{"compound": "Cu3NiSr2Si2(11-20) slab", "space_group": "P3m1, no. 156", "system": "4.1 Å thick film", "method": "r2SCAN", "near-Fermi-level density of states (DOS, window half-width ≈ 0.2 eV) [states/eV per atom]": 0.584}
{"compound": "Ta2Ti(1 1 0) slab", "space_group": "I4/mmm, no. 139", "system": "11.6 Å thick film", "method": "HSE06", "near-Fermi-level density of states (DOS, window half-width ≈ 0.2 eV) [states/eV per atom]": 1.109}